Computed values

compound, symmetry, system, functional, remark, result
GeSi₇, R-3m, (0001) in-plane biaxial strain of +0.8%, vdW-DF3-opt2, -, N(E) within ~0.2 eV of EF 0.460 states/eV per atom; strain energy per atom 1.297 meV/atom; mean in-plane stress (negative in compression) 1.170 GPa
Sr2HfIrO6, C2/m, -, PBEsol+SOC, -, N(E) within ~0.2 eV of EF 0.380 states/eV per atom; maximum atom-resolved spin moment 0.021 μ_B
AgCuIr₈, P4/m, -, r2SCAN meta-GGA, -, N(E) within ~0.2 eV of EF 0.855 states/eV per atom
TaS₂, R-3m, -, rMGGAC, -, N(E) within ~0.2 eV of EF 0.496 states/eV per atom
Co₂Fe₇, P-3m1, -, r2SCAN meta-GGA, -, N(E) within ~0.2 eV of EF 0.313 states/eV per atom; spin polarization near the Fermi level -22.03 %; maximum atom-resolved spin moment 2.827 μ_B
In2PAs, P4/mmm, -, HSE06 hybrid DFT, -, N(E) within ~0.2 eV of EF 0.437 states/eV per atom; Fermi velocity averaged over the Fermi surface 7.747 10⁵ m/s
ZnCr, P4/nmm, -, DFT (PBEsol), -, N(E) within ~0.2 eV of EF 0.743 states/eV per atom; Fermi velocity averaged over the Fermi surface 2.639 10⁵ m/s
Ag₅Co, Cmmm, -, r2SCAN meta-GGA, not the ground state, N(E) within ~0.2 eV of EF 0.289 states/eV per atom; spin polarization near the Fermi level -6.65 %; maximum atom-resolved spin moment 2.025 μ_B
Mg₃Ir₄Si, I4/mmm, using the Ir₄Zn₃Si cell parameters, DFT (PBEsol), -, N(E) within ~0.2 eV of EF 0.328 states/eV per atom; modulus of rigidity (Hill average) 125.9 GPa; VRH-averaged elastic modulus E 322.4 GPa; C11 430.7 GPa; C12 149.3 GPa; C13 168.9 GPa
orthorhombic FeB₄, -, +3% uniaxial deformation along [010], DFT (PBEsol), -, N(E) within ~0.2 eV of EF 0.338 states/eV per atom; strain energy per atom 11.95 meV/atom; uniaxial tensile stress (negative in compression) 18.15 GPa
Rb2Au6SnSi, R3m, -, DFT (PBEsol), -, N(E) within ~0.2 eV of EF 0.203 states/eV per atom
ZrNiSi, P-62m, on the lattice of ZrRuSi, r2SCAN meta-GGA, -, N(E) within ~0.2 eV of EF 0.435 states/eV per atom